Computed values

| crystal | symmetry | functional | result |
|---|---|---|---|
| Ba2BeP2 | Ibam, No. 72 | r2SCAN+rVV10 | hole mass (along c) 0.20 m_e; hole mass (along a) 1.6 m_e |
| AcIrF7 | P2_1, No. 4 | r²SCAN | field gradient Vzz (Ac) 28.5 ×10²¹ V/m²; field gradient's asymmetry (Ac) 0.35 |
| Cu2In2Sn | C2/c | r²SCAN | shear modulus 28.1 GPa; Young's modulus 74.5 GPa; Poisson ratio 0.32; density 7.83 g/cm³; hydrostatic bulk modulus 69.3 GPa; universal anisotropy index 0.78 |
| Pb2YUS6 | R3, No. 146 | r2SCAN+rVV10 | volume 26.6 Å³ per atom |